First-principles data

With DD-RSH-CAM, we obtain for Fe on the La site (Fe_La) in AgLaSrSe2S in Cmcm (remark: further charges may be stable) a charge-state transition level (3+/0) referenced to the VBM of 0.13 eV, a charge-state transition level (3+/0) under the CBM of 2.42 eV, a charge-state transition level (0/1−) referenced to the VBM of 0.93 eV and a charge-state transition level (0/1−) under the CBM of 1.63 eV.
With DFT (r2SCAN), we obtain for a neutral P vacancy in zinc-blende AlP in F-43m (P-rich) a formation energy without structural relaxation of 5.08 eV and a change in total magnetic moment of 1 μ_B.
Calculations on the (101) surface of Ca2Al(SO4)2ClF2·4H2O in I4/m (ending in half a plane of Cl over H) with DFT (r2SCAN) yield an E_surf of 0.41 J/m^2.
With r2SCAN with HSE06 band edges, we obtain for Li on the Sr site (Li_Sr) in TiSr6O8 in Fm-3m a charge-state transition level (0/1−) referenced to the VBM of 1.10 eV and a charge-state transition level (0/1−) under the CBM of 3.64 eV.
With r2SCAN+rVV10, we obtain for CsP7 (100) in Pbcm (P-terminated, with 2 P beneath) a mean of the two principal surface stresses (tension positive) of 0.2 N/m.
With hybrid DFT (HSE06), we obtain for diffusion of interstitial Cu in fluorite-type calcium fluoride (charge state +2, unpaired electrons: 1) (remark: r2SCAN's value in the smaller cell, where this and the later corrections are taken, differs from the larger cell's by 0.23 eV; this method missed its lab check) a migration energy barrier for 3D percolation of 1.99 eV.
With DFT (r2SCAN), we obtain for cubic Laves phase Rh2Gd (100) (terminated by half a plane of Gd, with 2 Rh beneath) a sphere-integrated magnetisation of the outermost gadolinium atoms of 7.11 μ_B.
With hybrid DFT (HSE06), we obtain for the (001) surface of Y3SbO7 in Cmcm (ending in Y2O3 over 2 O, from the bulk band edges) a valence band maximum below the vacuum level of 5.46 eV.
Calculations on the (001) surface of Ti2Ni2GaSb in I-42d (ending in 2 Ni over Ti) with DFT (r2SCAN) yield a work function Φ of 4.00 eV.
Calculations on Mn(H2PO4)2·2H2O (11-1) in P2_1/c (H-terminated, with half a plane of O, O, H, P, H, H2O, O, half a plane of O, H, H, O, O and O beneath) with r2SCAN+U+rVV10 yield an ESS − EV (filled surface states) of 0.11 eV and a mean of the two principal surface stresses (tension positive) of 0.5 N/m.
With hybrid DFT (HSE06), we obtain for L-Ta3LiO8 (001) (O-terminated, with O beneath, from the bulk band edges) a conduction band minimum below the vacuum level of 5.01 eV.
Calculations on AcH2Br in P-3m1 with r2SCAN+rVV10 yield an E_above_hull of 0.0 meV atom⁻¹, an E_coh per atom of 3.78 eV per atom, a D_calc of 6.20 g/cm³ and a formation enthalpy with spin-orbit coupling of -1.281 eV per atom.